Simulation summary

BaZn2O3 [Immm], gap: HSE06, wavelength: 589, thickness: 500 | an independent-particle absorption spectrum (r2SCAN, shifted to HSE06's gap) | calculated blueshift of the optical absorption onset from the electronic band gap: 0.62 eV | index of refraction at 589 nm: 2.05 | birefringence at a wavelength of 589 nm: 0.011
barium tetratitanate [Pmmn, #59], Na at an interstitial site (Na_i) | r2SCAN, against HSE06's band edges | position of the defect's donor level below E_CBM: 0.33 eV | deepest defect transition level, from the nearer of the VBM and CBM: 0.33 eV
Y2Rh2Ga (0 0 1) [Immm, #71] | DFT-r2SCAN | r2SCAN-calculated energy of nondissociative adsorption of CH4: -0.13 eV
CoHf2N2 [I4/mmm] | DFT-r2SCAN | formation energy: -1.55 eV atom⁻¹
LaMgPd [P-62m], (21-30) surface | DFT-r2SCAN | surface formation energy: 1.00 J/m²
Hg4MnTe4Se [I-4, #82] | DFT-PBEsol | maximum local magnetic moment: 3.98 μB | spontaneous magnetization: 0.00 T | absolute value of the spin polarization at EF: 0.00 % | E(lowest non-FM order) − E(FM): -44 meV per magnetic atom
calcium orthogermanate [Fd-3m, #227] | r2SCAN+rVV10 | shear modulus G: 72 GPa | modulus of elasticity in tension: 184 GPa
stephanite (Ag5SbS4) | DFT-r2SCAN | magnetic moment: 0.00 μB/atom